monoclinic terbium pentaphosphide [P2_1/m]
functional: DFT-HSE06
formation energy from the elements: -0.65 eV atom⁻¹

hexagonal ordered W0.875Mo0.125Se2 [P-6m2]
functional: DD-RSH-CAM with spin-orbit coupling
calculated energy band gap: 1.39 eV

Tl2CN2 [P-1], (03-2) surface
functional: r2SCAN+rVV10
surface energy per unit area: 0.25 J m⁻²

monoclinic Pd6Zn3In [P2_1/m]
functional: DFT-r2SCAN
shear elastic modulus: 52 GPa
modulus of elasticity in tension: 141 GPa

monoclinic CaPd3Si2 [C2/m]
functional: DFT-r2SCAN
formation energy from the elements: -0.79 eV atom⁻¹

Ca2PtN2 [Immm]
functional: r2SCAN+rVV10
ρ: 6.81 g/cm^3
decomposition energy ΔEd (compound minus competing phases): 142 meV/atom
cohesion energy: 4.77 eV atom⁻¹

Ni14Pd2Si16C [P1], no spin
functional: DFT-r2SCAN
formation energy from the elements: -0.37 eV atom⁻¹

tetragonal MnFe8 [I4/mmm], (631) slab
functional: DFT-r2SCAN
surface energy per unit area: 2.53 J m⁻²

hexagonal cadmium(II) telluride, Sb_Te
functional: the study of a defect (r2SCAN+rVV10, against HSE06's band edges, with one trapped carrier's self-interaction removed)
defect formation energy at mid-gap under the most favorable growth conditions: 0.61 eV

Zn2AlAsS2 [P3m1]
functional: DFT-HSE06
calculated direct gap Eg^dir: 2.24 eV
calculated Eg (with SOC): 2.14 eV

orthorhombic HgInPSe [Pmn2_1]
functional: DFT-r2SCAN
formation energy from the elements: -0.34 eV atom⁻¹

triclinic ordered GeSe0.25S0.75 [P-1]
functional: r2SCAN+rVV10
net magnetization: 0.00 μB/atom

orthorhombic GeW6O18 [Amm2]
functional: DFT-HSE06
calculated energy band gap: 0.00 eV

NdNi4In [F-43m]
functional: DFT-r2SCAN
formation energy from the elements: -0.29 eV atom⁻¹

Lu12BiSb3O28 [C2/m], (201) surface
functional: DFT-r2SCAN
surface energy per unit area: 1.17 J m⁻²

Ag2BeSnS4 [I-42m]
functional: HSE06 with spin-orbit coupling where it matters, at 300 K
valence-band DOS effective mass md* from HSE06: 1.62 mₑ

moganite (SiO2) [C2/c]
functional: r2SCAN+rVV10
K0: 34 GPa
observed: SiO2 (amorphous): bulk modulus = 36.5 GPa (isothermal)

cubic Ni2InO4 [Fd-3m], (311) slab
functional: DFT-r2SCAN
r2SCAN Ead(COOH): -1.12 eV
r2SCAN Ead(HCOO): -1.67 eV
adsorption energy of COOH relative to that of HCOO at the r²SCAN level: 0.558 eV

orthorhombic CoV3O8 [Iba2]
functional: r2SCAN+U
formation energy of a surface O vacancy: 3.54 eV

ilmenite-type sodium metabismuthate
functional: DFT-r2SCAN
splitting between the lowest and next conduction bands at the conduction band minimum: 2.48 eV
minimum energy spacing between the highest and second-highest valence bands near the band edge: 0.00 eV
hole effective mass in the lightest direction: 10.38 mₑ
highest hole effective mass in any crystal direction: 17.05 mₑ
abs(Ev↑ − Ev↓): 0.00 eV
VB1–VB2 splitting at the VBM: 0.12 eV

hexagonal KMo3Te3 [P6_3/m]
functional: r2SCAN+rVV10
mean atomic volume: 26.4 Å3/atom

beta-magnesium pyrovanadate
functional: a fit to the RPA's screening (on r2SCAN's bands)
screening parameter μ: 1.38 Å⁻¹

monoclinic Pd8As2P [C2/m]
functional: DFT-r2SCAN
K0: 153 GPa

orthorhombic ScMoO4 [Pbcn]
functional: r2SCANh
maximum on-site magnetic moment: 0.52 μB
μ0M: 0.00 T
energy by which FM order is favored over the best competing order: -2 meV per magnetic atom

orthorhombic BaZn2O3 [Immm]
functional: HSEsol
calculated direct gap Eg^dir: 3.74 eV
ρ: 6.80 g/cm^3
decomposition energy ΔEd (compound minus competing phases): 24 meV/atom

SrMn2F6 [Pnma]
functional: r2SCAN+U
K0: 77 GPa

trigonal ordered Ge0.5Si0.5O2 [P3_121]
functional: an optimally tuned hybrid (PBE-based, with a spin-orbit correction)
calculated difference between the minimum direct gap and the fundamental gap with the optimally tuned hybrid functional: 0.11 eV

orthorhombic Ni2As [Cmc2_1], C_i
functional: DFT-r2SCAN
binding energy of a single interstitial C atom: -2.38 eV
effective volume of one added carbon atom: 12.1 Å³
change in the cell's net magnetic moment due to a single carbon interstitial: 0.00 μB

orthorhombic Sr2Ga2O5 [Pbam]
functional: DFT-HSE06
calculated direct gap Eg^dir: 3.51 eV

LaY17Bi6O36 [P1]
functional: r2SCANh
formation energy from the elements: -3.14 eV atom⁻¹

Ni2Te [P-3m1]
functional: r2SCAN+rVV10
mean atomic volume: 17.0 Å3/atom

monoclinic LiPd3Si2 [P2_1/m]
functional: DFT-r2SCAN
formation energy from the elements: -0.60 eV atom⁻¹